DFT results

formula & case & theory & remark & ground-state Bader charge of Pd [e] & Pd Bader charge (core-hole state, incl. hole charge) [e] \\
\hline
bare Pd(111) & surface Pd atom (bonded to 9 Pd, and to C of the adsorbate; 0.1 Å above the adsorbate-free surface's top heavy atom) beside reacted MgCp2 (split into C5H5Mg (on Pd) and C5H5 (on Pd)), coverage 0.95 per nm² & r2SCAN on r2SCAN+rVV10 geometries & other products may be lower & 0.07 & 0.24 \\